Computed values

NbTaB2 in Amm2 | GGA-PBEsol | mass per unit volume 10.99 g/cm^3 | decomposition energy (negative if stable) -2 meV atom⁻¹ | density of states at the Fermi energy 0.23 per eV per atom
Sc3InN2 in P63/mmc, (10-12) surface | r²SCAN | vacuum work function 3.16 eV
Ir10Co8Mn2B in P-6m2 | r²SCAN | maximum local magnetic moment 3.65 Bohr magnetons | magnetisation μ0M 0.00 T | abs(P(EF)) 0.00 % | magnetic energy difference ΔE = E_other − EFM (lowest-energy other order) -36 meV per magnetic atom
CaGa2O7B2 in R-3c | r²SCAN | volume 13.7 Å³ per atom
CdMgSrP2 in P21/c, temperature: 300, carriers: holes, doping: 19 | r²SCAN | μh (AMSET, 300 K, second-best axis) 51 cm²/Vs | polar optical phonon (POP) fraction of intrinsic hole scattering at 300 K 98 % | 1/τ_POP (holes, pure crystal, 300 K) 57.7 per ps | hole mobility at p = 10¹⁹ cm⁻³ and 300 K (AMSET) 61 cm²/Vs | p-type conductivity at p = 10¹⁹ cm⁻³ and 300 K (AMSET) 98 S/cm | maximum p-type power factor along the best axis at 300 K from AMSET 26.5 μW/(cm K²)
In2CuPS2 in I-4m2 | HSE | heat of formation -0.52 eV per atom
AlAgLiBS4 in I-4, (110) facet | r²SCAN | specific surface energy 0.75 J m-2
CaY2Be2Si2O10 in P21/c | r²SCAN | mass per unit volume 4.09 g/cm^3 | decomposition energy (negative if stable) 26 meV atom⁻¹ | cohesive energy of the solid 6.65 eV per atom